Simulation summary

Task: estimate the optB88-vdW result for the (001) face of cotunnite-type SrH2 (Pnma) (14.4 Å thin film).
Answer: ionization potential (IP) 4.63 eV

Task: estimate the GGA-PBE result for rhombohedral CaCdZn4Ge2 (calcium cadmium zinc germanide) (R-3m).
Answer: mean density of states in a window of roughly ±0.4 eV centred on EF 0.329 states/eV per atom

Task: estimate the GGA-PBE result for a (001)-cut slab of ZrC (zirconium carbide) (thickness of about 9 Å, with substitution of the outermost Zr by Ta) (remark: doubtful).
Answer: E_vac − EF 3.96 eV

Task: estimate the MS2 result for a scandium-on-titanium substitution (site 1 of 2) in trigonal Ti2Si3C5 (P3m1) (1 of 6 replaced) (remark: doubtful: it includes the strain energy of another functional's geometry).
Answer: substitution energy 1.45 eV

Q: What does GGA-PBE give for the (111) face of L12 Fe3Pd (6.5 Å thin film)?
A: The average nearest-neighbor distance is 2.603 Å, the film thickness t from the outermost nuclear positions is 4.395 Å and the min. internuclear distance is 2.587 Å.

Q: What does GGA-PBE give for the (110) face of monoclinic Ni3Ga2Sb2 (nickel gallium antimonide) (C2/m) (7.3 Å thin film)?
A: The E_vac − EF is 4.41 eV.

Task: estimate the r²SCAN+D4 result for cubic In4SbAs3 (P-43m).
Answer: E_form -0.32 eV per atom

Task: estimate the GGA-PBEsol result for neutral antisite tellurium on the selenium sublattice (3-fold site) in a sheet of ScSb3Se2Te4 (20-site supercell) (remark: doubtful).
Answer: CBM depth below vacuum 4.10 eV

Q: What does r²SCAN+D3(BJ) give for a two-dimensional structure of trigonal InGaS2 (indium gallium sulfide) (P-3m1) (2 layers thick)?
A: The CBM depth below vacuum is 4.47 eV.

Q: What does MS2 give for the (110) face of cubic GaP (11.5 Å thin film)?
A: The ionization potential (IP) is 5.58 eV.
As measured, it has an ionisation energy of 5.98 eV (single crystal, (110) face, 1x1 surface).

Task: estimate the r²SCAN result for the (010) face of monoclinic LaLuY2O6 (lanthanum lutetium yttrium oxide) (Cm) (3.6 Å thin film).
Answer: average nearest-neighbor distance 2.142 Å, film thickness t from the outermost nuclear positions 3.393 Å and min. internuclear distance 2.052 Å

Task: estimate the GGA-PBE result for the (101) face of tetragonal KInTe2 (potassium indium telluride) (I4/mcm) (5.7 Å thin film).
Answer: average nearest-neighbor distance 3.019 Å, film thickness t from the outermost nuclear positions 4.139 Å and min. internuclear distance 2.831 Å